compound	symmetry	system	theory	result	measured
ScMn2Ga3	P4/mmm, no. 123	-	DFT (r2SCAN)	shear modulus 55 GPa; Young's modulus 136 GPa	-
SmAgSb2	P4/nmm, no. 129	U: 5, valence: 3	r²SCAN+U, with Sm³⁺ and U = 5 eV	band gap with the 4f electrons by r2SCAN+U 0.00 eV	-
W3AsTe5	R-3m, no. 166	-	hybrid DFT (HSE06)	calculated least direct gap 1.17 eV	-
Ca2Sc2CAs2	I4/mmm, no. 139	-	DFT (r2SCAN)	volume 21.0 Å³ per atom	-
MnFeO2(OH)2	Fdd2	-	PBE+U	density 4.22 g/cm³	-
Ti2AsO	P63/mmc	-	DFT (PBE)	volume 13.2 Å³ per atom	-
Th2AsCl2	R-3m	-	DFT (PBE)	formation energy -1.66 eV per atom	-
Cs7PdP	Cmcm, no. 63	-	DFT (r2SCAN)	density 2.29 g/cm³; cohesive energy 1.50 eV/atom; states at Fermi level 0.891 per eV per atom	-
Au3RhCl6	C2/m, no. 12	-	hybrid DFT (HSE06)	calculated band gap 2.40 eV	-
Ca2Yb2Sb2O	I4/mmm, no. 139	-	r²SCAN+rVV10	bulk modulus 59 GPa	-
K2AuInSb2	Pmm2, no. 25	-	HSEsol	volume 33.9 Å³ per atom	-
potassium metavanadate (KVO3)	C2/c, no. 15	-	DFT (r2SCAN)	formation energy -2.42 eV per atom	KVO3 (orthorhombic, Pbcm): formation enthalpy = -1170 kJ/mol
C7H2NBr3	P2_1/m, no. 11	-	r²SCAN+rVV10	lattice energy 107.9 kJ/mol; lattice energy without the dispersion term 43.6 kJ/mol	-
Sr2SiSe4	P2_1/m, no. 11	-	DFT (r2SCAN)	calculated least direct gap 2.75 eV	-
GdCoIrSi2	I-4m2	-	DFT (r2SCAN)	bulk modulus 166 GPa	-
MnSn2O6	P4_2/mnm, no. 136	-	DFT (PBE)	density 6.22 g/cm³; energy above competing phases 48 meV/atom; cohesive energy 4.81 eV/atom	-